Calculated properties

1. α-NiMoO4 (space group C2/m), Ti substituting for Mo (site 1 of 2), 1 in 4: optB88-vdW net spin magnetic moment per cell 6 Bohr magnetons, maximum spin magnetic moment on a single atom 1.511 Bohr magnetons
2. NbZrNO3 (space group P2_1, no. 4), neutral Vac_N center, 24-atom supercell: r²SCAN net spin magnetic moment per cell 1 Bohr magnetons, maximum spin magnetic moment on a single atom 0.385 Bohr magnetons
3. cesium mercury gallium telluride CsHg2GaTe4 (space group I222, no. 23), P_Te center, sublattice concentration 1/16: r2SCAN+rVV10 net spin magnetic moment per cell 1 Bohr magnetons, maximum spin magnetic moment on a single atom 0.466 Bohr magnetons
4. Sc6TeO12 (space group R-3, no. 148), Pb_Sc center, sublattice concentration 1/12: r2SCAN+rVV10 (remark: doubtful: the cell isn't fully relaxed) net spin magnetic moment per cell 1 Bohr magnetons, maximum spin magnetic moment on a single atom 0.202 Bohr magnetons
5. intermetallic RhCoZnSn (space group F-43m, no. 216), Mn_Co center, dopant: Mn, 25%: SCAN+rVV10 (remark: doubtful) net spin magnetic moment per cell 8.301 Bohr magnetons
6. strontium palladium bismuth oxide SrPdBi2O6 (space group R3, no. 146), Lu_Sr center, sublattice concentration 1/4: rSCAN net spin magnetic moment per cell 0.928 Bohr magnetons, maximum spin magnetic moment on a single atom 0.196 Bohr magnetons
7. MnTlAsI6 (space group P312, no. 149), neutral Vac_I center, 27-atom supercell: GGA-PBEsol net spin magnetic moment per cell 14 Bohr magnetons, maximum spin magnetic moment on a single atom 4.423 Bohr magnetons
8. β-TaBiO4, Pt_Bi center (site 2 of 2), sublattice concentration 1/4: GGA-PBEsol net spin magnetic moment per cell 1 Bohr magnetons, maximum spin magnetic moment on a single atom 0.382 Bohr magnetons